Within r2SCAN, an O atom (bonded to 2 In and 2 Ga; 2.90 Å from the defect) at an O vacancy (charge +2; the missing O was bonded to 4 In; nearest metals In at 2.5 Å, In at 2.6 Å, In at 2.7 Å, In at 2.8 Å and Ga at 2.9 Å) in non-crystalline In-Ga oxide of metal composition In:Ga = 3:1 (remark: such values missed their lab check; a learned potential made the glass) is found to have a quadrupole coupling C_Q of ¹⁷O of 2.70 MHz and a field-gradient asymmetry η of 0.11. The reaction C2H5* + H* → C2H6(g) (recombinative desorption) at two bonded surface atoms (In-C2H5 and P-H) on otherwise clean A-face InP(111) in the 2×2 reconstruction (surface supercell of 1.80 nm²) was studied in ωB97M-V//r2SCAN+rVV10 (remark: r2SCAN+rVV10 missed its lab check on barriers; a higher saddle may lie on the way), where its activation barrier equals 1.90 eV and its reverse barrier (from the adsorbed products) equals 2.42 eV. Within r2SCAN on HSE06 geometries, Cu on Zn's site next to Na on Zn's site in wurtzite ZnO (space group P63mc) (charge -1, spin 1/2, about Cs symmetry, nucleus: Cu with 4 O at 1.86 to 2.00 Å, part of the defect and with the most spin) (remark: transition-metal guests' couplings missed their lab check; the orbital term is left out, and may be large) is found to have an axial ⁶³Cu hyperfine coupling b (A∥ = a + 2b) of 220 MHz. A free-standing 2.96 nm thick (101) film of Pt2Si (space group I4/mmm) (27 atomic planes, Pt termination top and bottom, bulk-truncated d12(Pt–Si) = 0.82 Å, 300 K, I ∥ [010]) was studied in PBEsol on rescaled r2SCAN geometries (remark: not checked against measurements), where its ballistic conductance per width equals 15.3 G₀/nm, its ballistic conductance per cross-sectional area equals 0.401 ×10¹⁵ S/m², its ratio to the bulk's ballistic conductance per area equals 0.802 and its ratio to the bulk's conductivity (at the same constant relaxation time) equals 0.636. An ordered monolayer of the amine C12H27N (R-NH2 → RNH2*, R = dodecyl) on (111) face of bare aluminum (Γ = 4.15 molecules nm⁻², 2/cell) was studied in rev-vdW-DF2 (remark: this kind of calculation missed its lab check; such tilts were far too large), where its mean tilt of the tails from the surface normal equals 47 degrees. The reaction 1/2 H2(g) → H(surface) on 4H-polytype SiC(000-1) with a single H on each top C atom, after it has adsorbed 6.1 H per nm² (cell area 0.98 nm²) was studied in (RPA+rSE)@PBEsol//r2SCAN+rVV10 (remark: r2SCAN+rVV10 missed its lab check on metals; a rebuilt layer, which a real surface needn't reach; on the hexagonally stacked one of this polytype's two terraces), where its mean reaction energy (from zero up to this coverage) equals 0.10 eV. Within transition-state theory on r2SCAN+rVV10, the etch step *TaF3 + *F → TaF4(g) (the Ta is an adatom, and takes F from the terrace) on Ta(110) bearing 0.8 terrace F per nm² (cell area 1.23 nm²) (remark: not checked against measurements; a higher saddle may lie on the way; its electronic state is in doubt; the products lie above the transition state) is found to have a log10 of the rate constant of crossing the barrier in s⁻¹ (25 °C) of 4.4, a log10 of the rate constant of crossing the barrier in s⁻¹ (250 °C) of 7.9 and a log10 of the rate constant of crossing the barrier in s⁻¹ (600 °C) of 9.8. Within r2SCAN+rVV10, a wurtzite Al0.67Sc0.33N(0001) film sandwiched between Ti-terminated TiN(111) electrodes under short-circuit conditions (8 cation planes thick, ordered alloy with zigzag chains of the rarer cation, rock-salt TiN strained to fit the film, single domain, with 1/3 O added for each outermost cation at its top interface, polarized toward the top interface, planes counted from the interface that the polarization points away from) (remark: not checked against measurements; the electrode is strained by up to 5.6%) is found to have a density of states at the Fermi level in cation plane 1 of 0.060 per eV per cation, a density of states at the Fermi level in cation plane 2 of 0.0072 per eV per cation, a density of states at the Fermi level in cation plane 3 of 0.00078 per eV per cation, a density of states at the Fermi level in cation plane 4 of 0.00010 per eV per cation, a density of states at the Fermi level in cation plane 5 of 0.00013 per eV per cation and a density of states at the Fermi level in cation plane 6 of 0.00078 per eV per cation. Within G0W0 from r2SCAN + r2SCAN relaxation energies, Be on Zr's site in ZrO2 (space group P42/nmc) (remark: the host's gap may be too narrow; the carriers probably lie mostly on the host's atoms; not converged with the cell's size; not checked against measurements) is found to have a transition level above valence band (+3/+2) of 1.10 eV and a transition level above valence band (+2/-2) of 1.70 eV. Co on Ti's site in tetragonal SrTiO3 (space group I4/mcm) (charge +1, spin 1, about C1 symmetry) was studied in HSE06 (remark: a lower, rearranged state exists; some of the distortion may be the host's own), where its net spin on all the Co atoms equals 1.79 electrons, its net spin on all the O atoms equals 0.20 electrons, its net spin on all the Sr atoms equals 0.02 electrons and its net spin on all the Ti atoms equals 0.00 electrons. Within HSE06, a titanium-on-hafnium substitution in o-HfO2 (space group Pca21) (charge +2, spin 1, about C1 symmetry, nucleus: Ti with 7 O at 1.91 to 2.25 Å, part of the defect, 2.25 Å from the atom with the most spin) (remark: transition-metal guests' couplings missed their lab check; a lower, rearranged state exists; the electron may be partly the host's own; the orbital term is left out, and may be large) is found to have an axial ⁴⁷Ti hyperfine coupling b (A∥ = a + 2b) of 0.11 MHz. Ge_i diffusion in Ta2C (space group P-3m1) was studied in optB86b-vdW on r2SCAN geometries (remark: not checked against measurements), where its migration barrier (within the (001) plane) equals 3.50 eV, its upper bound on the migration barrier (in all three dimensions) equals 4.55 eV, its solution energy at the highest saddle (against bulk Ge) equals 7.99 eV, its energy of the true interstitial above the lowest form, where it takes a host atom's site equals 0.38 eV and its migration barrier as a true interstitial, never resting on a host atom's site equals 3.12 eV. An H atom (neighbours Ga at 1.63 Å (which has 4 O), In at 2.06 Å (5 O); nearest O at 2.52 and 2.55 Å) at an O vacancy holding two H (charge 0; as two H on metals; the missing O was bonded to 2 In and 1 Ga; nearest metals Ga at 1.7 Å, In at 2.2 Å, In at 2.2 Å, In at 3.6 Å and Ga at 3.7 Å) in amorphous In-Ga oxide (In:Ga = 1:1) was studied in LAK on r2SCAN geometries (remark: such values missed their lab check, which had only other elements; a learned potential made the glass), where its quadrupole coupling C_Q of ²H equals 0.071 MHz and its field-gradient asymmetry η equals 0.07. Within RPBE on rescaled r2SCAN geometries, bromine in an interstitial position in TiAlN2 (space group I41/amd) (metastable kick-out configuration, Br on an N site with that N pushed out, coordinated by 3 Al, 3 Ti and 11 N, N relaxed off-lattice, 0.10 Å from nearest ideal N site) (remark: not checked against measurements; the small cell strains the interstitial, raising its energy) is found to have a relative energy (above r2SCAN's most stable site, which has Br next to 3 Al and 3 Ti and 8 N, host N displaced off the lattice sites; without zero-point energy) of 0.05 eV. The complex formed by a carbon-on-oxygen substitution and a silicon-on-aluminum substitution in α-Al2O3 (space group R-3c) (charge +2, spin 1/2, about C1 symmetry, nucleus: O with 1 Si at 1.78 Å and 3 Al at 1.86 to 2.13 Å, 2.63 Å from the atom with the most spin) was studied in HSE06, where its principal ¹⁷O hyperfine value (smallest in size) equals -5.77 MHz, its principal ¹⁷O hyperfine value (middle in size) equals -5.85 MHz, its principal ¹⁷O hyperfine value (largest in size) equals -19.3 MHz and its core-polarization part of the isotropic ¹⁷O hyperfine coupling equals 3.30 MHz. A C atom (bonded to 3 C) of intact adsorbed Sc(MeCp)3 on silanol-terminated SiO2 (α-cristobalite, (101) face) with 4.9 single ≡Si–OH sites per nm² (adsorption density 0.61 nm⁻²) was studied in HSE06 ΔSCF on r2SCAN+rVV10 geometries (remark: its lab check passed, but had no case like this; partly dissociated, with a bond stretched by over 18%), where its core-level C 1s binding energy (from the vacuum level of the adsorbate-free surface, calibrated to one measured line) equals 288.67 eV. CHCHCHCHCHCH(ads) on Rh(100) was studied in rev-vdW-DF2, where its shortest bond from adsorbate C to surface Rh equals 2.01 Å and its longest C-C bond length within the adsorbate equals 1.47 Å. the reaction in which HCl cleaves the Hf–N bond of Hf(OH)3-NH2, a model fragment of an oxidised hafnium nitride surface, in an aqueous medium (with 3 extra waters treated explicitly, 1 mol L⁻¹ preassembled etchant, metal first coordinates the incoming group) was studied in PBE0-D3(BJ)/SMD//B3LYP-D4 (remark: this method missed its lab check; includes the metal's uptake of water; the metal may hold too few waters), where its Gibbs energy of the reactant complex relative to the separated reactants (25 °C) equals -145.5 kJ/mol, its Gibbs energy of the first transition state relative to the separated reactants (Hf-Cl forms, 25 °C) equals -101.0 kJ/mol, its Gibbs energy of the intermediate relative to the separated reactants (with the bond whole and a new group other than water on the metal, 25 °C) equals -141.6 kJ/mol, its Gibbs energy of the second transition state relative to the separated reactants (Hf-N breaks and H transfer, 25 °C) equals -87.7 kJ/mol and its Gibbs energy of the product complex relative to the separated reactants (25 °C) equals -139.5 kJ/mol. Within r2SCAN, Ca on Pt's site at the coherent twin boundary on (111) in Pt (space group Fm-3m) (remark: not checked against measurements) is found to have a segregation energy (on the site nearest the fault plane, negative if bound) of -0.064 eV and a segregation energy (on the lowest site near the fault, negative if bound) of -0.153 eV. the reaction NH* → H* + N* on Sc/Si-terminated ScSi(010) (axes c < a < b) was studied in harmonic transition-state theory on RPBE//rev-vdW-DF2, where its log10 of the backward rate constant in s⁻¹ (300 °C, per site at unit coverages) equals 1.7. Within transition-state theory on rev-vdW-DF2//r2SCAN+rVV10, the etch step (*Si)3SiCl + H2O(g) → (*Si)3Si(OH) + HCl(g) (H2O replacing Cl) on Si(111) with a single chlorine atom chemisorbed on each first-layer silicon atom (in-plane cell area of 1.15 nm²) (remark: r2SCAN+rVV10 missed its lab check on barriers) is found to have a log10 of the rate of crossing the barrier in s⁻¹ (from the gas at 1 Torr, per free site, 25 °C) of -13.7, a log10 of the rate of crossing the barrier in s⁻¹ (from the gas at 1 Torr, per free site, 250 °C) of -7.2 and a log10 of the rate of crossing the barrier in s⁻¹ (from the gas at 1 Torr, per free site, 600 °C) of -3.7. Within HSE06, a cadmium substitutional in diamond (C) (charge 0, spin 1, about C3v symmetry, nucleus: C with 3 C at 1.49 Å and 1 Cd at 1.89 Å, 3.15 Å from the atom with the most spin) is found to have an isotropic ¹³C hyperfine coupling a of -4.30 MHz, an axial ¹³C hyperfine coupling b (A∥ = a + 2b) of -0.72 MHz, a net spin on the atom (in its Voronoi cell) of 0.000 electrons, a net s spin on the atom (in its PAW sphere) of -0.001 electrons and a net p spin on the atom (in its PAW sphere) of -0.003 electrons. P_i diffusion in AuAl2 (space group Fm-3m) (P kicks out a host Au in its rest configuration, highest-energy saddle point for 3D diffusion, 3×Al and 3×Au around P, displaced host Al) was studied in r2SCAN (remark: rough, from a coarse k-mesh), where its relaxation volume equals 14.8 Å³. Interstitial Pd in ScAl7N8 (space group Cm) (an ordered alloy) was studied in HSE06, where its distance from the Pd atom to its nearest neighbour, N (charge +4) equals 1.98 Å, its distance from the Pd atom to its nearest neighbour, N (charge +3) equals 2.05 Å, its distance from the Pd atom to its nearest neighbour, N (charge +2) equals 2.12 Å, its distance from the Pd atom to its nearest neighbour, N (charge +1) equals 2.00 Å, its distance from the Pd atom to its nearest neighbour, N (charge 0) equals 1.98 Å and its distance from the Pd atom to its nearest neighbour, N (charge -2) equals 2.13 Å.